{"compound": "HfTi3Cu2", "space_group": "P4mm", "system": "(110) surface, 4.2 Å film", "method": "GGA-PBEsol", "average DOS within approximately ±0.2 eV of the Fermi level [states/eV per atom]": 1.504}
{"compound": "ordered Ta2W0.5Mo2.5", "space_group": "P4/mmm", "method": "r2SCAN meta-GGA", "average DOS within approximately ±0.4 eV of the Fermi level [states/eV per atom]": 0.595}
{"compound": "SrCuZn2Ga", "space_group": "Imm2", "method": "GGA-PBEsol", "bulk modulus B0 [GPa]": 64}
{"compound": "CuGa2Te4", "space_group": "I-42m", "system": "(101) facet, slab thickness = 5.2 Å", "method": "HSE06 hybrid DFT", "theoretical band gap [eV]": 0.00}